CCHCHCCCH₂CH₂CO/Ir(211) adsorption system by RPBE//rev-vdW-DF2 (remark: the same calculation in rev-vdW-DF2 missed its lab check) => formation energy (against CH4(g), H2O(g) and H2(g)) 9.45 eV
single Cs atom on defective monolayer h-BN (free-standing, 4-atom vacancy: one B and its three first neighbours) by rev-vdW-DF2 on r2SCAN+rVV10 geometries (remark: not checked against measurements) => barrier to pass through the sheet from where it lands 6.81 eV
a 3-atom In cluster on α-cristobalite SiO2(101) with 4.9 F per nm², lowest flat-lying form by r2SCAN+rVV10 (remark: the flat form isn't level) => shortest In-In distance within the cluster 2.89 Å, shortest distance to a surface F atom 3.48 Å, net Bader charge on the cluster 0.14 e, net Hirshfeld spin moment on the cluster 2.8 μB, adhesion energy against the free cluster frozen in this shape (positive if bound) 0.37 eV
uncovered (111) face of copper, Cl atom (bonded to 3 Cu of the surface) of reacted Al2Cl6 (split into Al2Cl5 (on Cu) and Cl (on Cu)), coverage 1.14 × 10¹⁴ cm⁻² by r2SCAN+rVV10 (remark: other products may be lower) => shortest bond length Cl-Cu (to the surface) 2.35 Å, longest bond length Cl-Cu (to the surface) 2.39 Å, height above the adsorbate-free surface's top heavy atom 1.9 Å
a 5-layer stack of MoS2 in AbA BcB CbC BcB CbC stacking, sites lettered from the bottom, anions in capitals by optB86b-vdW (remark: not checked against measurements) => lattice constant (fixed at the lone layer's) 3.161 Å, interlayer binding energy (per interface) 25.31 meV/Å², electrostatic potential step (vacuum above minus below) -58.2 mV, out-of-plane 2D polarization (positive upward) -0.515 pC/m
single Pb atom on freestanding 1T-PtS₂ monolayer with two S vacancies at nearest sites on opposite faces, adsorption configuration, supercell of 46 atoms excluding the adatom by HSE06+rVV10 on r2SCAN+rVV10 geometries => highest filled level relative to the vacuum (on the atom's side) -5.83 eV, lowest empty level relative to the vacuum (on the atom's side) -4.96 eV
a-In-Zn-O (cation ratio In:Zn = 1:5), Zn atom (bonded to 5 O; 2.81 Å from the defect) (the higher in coupling of 2 such) at interstitial H (charge +1; as a hydroxyl; nearest metals Zn at 2.4 Å, In at 2.8 Å, Zn at 2.8 Å, Zn at 2.8 Å and In at 2.9 Å) by DFT (r2SCAN) (remark: such values missed their lab check; a learned potential made the glass; includes a lasting rearrangement of the glass) => quadrupole coupling C_Q of ⁶⁷Zn 11.1 MHz, field-gradient asymmetry η 0.87
the reaction Al(acac)Cl2* → Al(acac)Cl* + Cl* on Al/Rh-terminated RhAl(110), acac: acetylacetonate by rev-vdW-DF2 => Al-Cl distance in the transition state (breaking bond) 2.31 Å, magnitude of the transition state's imaginary frequency (rigid slab) 56 cm-1, net Bader charge on the adsorbate in the transition state -1.16 e, zero-point correction to the forward barrier -0.02 eV
a-InGaZnO (In:Ga:Zn = 2:2:1), O atom (neighbours Ga at 1.89 Å (which has 4 O), In at 2.12 Å (6 O), In at 2.31 Å (5 O)), melt-quench model no. 1, without defects, 1 eV smearing, energy calibration from the experimental ZnO peak position by r2SCAN with half a core hole (remark: not checked against measurements; a learned potential made the glass) => peak cross-section of the O K-edge absorption (1st of 2 peaks) 1.31 Mb, peak cross-section of the O K-edge absorption (2nd of 2 peaks) 1.13 Mb
amorphous Al₂O₃ surface with an OH density of 7.2 nm⁻², reaction [C4H12NSi]* + Mo(PhEt)2 → [C4H12NSi]Mo(PhEt)* + PhEt (Mo(PhEt)2 = bis(ethylbenzene)molybdenum) at a full inhibitor layer of bis(dimethylamino)dimethylsilane (bound by SiMe2(NMe2)2 + H* → SiC4H12N* + C2H7N; 1.8 per nm²), less one molecule per cell,, 1.11 nm² surface unit cell by HSE06-D3(BJ)//r2SCAN+rVV10 (remark: not checked against measurements; from a constrained structure, not a true saddle; one patch of a glass that a learned potential made; the slab has a lower form) => transition-state energy (relative to the separated reactants) 1.91 eV
beryllium-doped zinc blende ZnO, 50 at.% on the cation sublattice, 0 GPa, Zn₂₄Be₂₄O₄₈ quasirandom supercell, single configuration by DFT-PBEsol (remark: not checked against measurements) => lattice constant a 4.167 Å
0.25 ML O(hcp)/Ru(0001)-(2×2), reacted B2H6 (split into B2H5 (on Ru) and H (on Ru)), coverage 0.99 × 10¹⁴ cm⁻² by r2SCAN on r2SCAN+rVV10 geometries (remark: other products may be lower) => work function with the adsorbate 5.11 eV
monoclinic P21/c HfO₂ with 12.5% cation-site Y doping and 3.12% of O sites vacant for charge compensation, 0 GPa, Hf₂₈Y₄O₆₂ quasirandom supercell, single configuration by DFT-PBEsol => mean static permittivity (at fixed strain) 18.0, lowest principal static permittivity (at fixed strain) 15.5, middle principal static permittivity (at fixed strain) 18.3, highest principal static permittivity (at fixed strain) 20.0
gas-phase reaction ZrCp2Cl2 → ZrCpCl2 + Cp by RPBE//PBE0-D3(BJ) (remark: not checked against measurements) => reaction enthalpy at 298 K 282.0 kJ/mol
Mn_4/TiN(100) (clean surface), most stable horizontal arrangement by r2SCAN+rVV10 => shortest Mn-Mn distance within the cluster 2.67 Å, shortest distance to a surface N atom 2.04 Å, net Bader charge on the cluster 0.54 e, net Hirshfeld spin moment on the cluster 0.0 μB, adhesion energy against the free cluster frozen in this shape (positive if bound) 6.83 eV
Si–H bond cleavage in Si(OH)₂F-H by HF in aqueous solution, 3 additional explicit H₂O, etchant at 1 mol L⁻¹, alternative pathway (associative) rather than the lowest found by r2SCAN-D4/SMD//B3LYP-D4 (remark: this method missed its lab check) => Gibbs energy barrier at 25 °C (largest rise from the reactants or any minimum reached first) 52.1 kJ/mol